A surface Al atom (bonded to 4 O; 2.4 Å below the adsorbate-free surface's top heavy atom) beside reacted ZrCl4 (split into Cl3Zr (on Al and O) and Cl (on Al)) on clean a-Al2O3 slab (surface coverage 0.90 nm⁻²) was studied in r²SCAN ΔSCF on r²SCAN+rVV10 geometries (remark: its lab check passed, but had no case like this; one small patch, and a learned potential made the glass; other products may be lower), where its ΔEB(Al 2p3/2) relative to the substrate line equals 0.42 eV, its initial-state term of ΔEB(Al 2p3/2) relative to the substrate line equals 0.38 eV and its relaxation contribution to the Al 2p3/2 chemical shift with respect to the substrate peak equals 0.04 eV.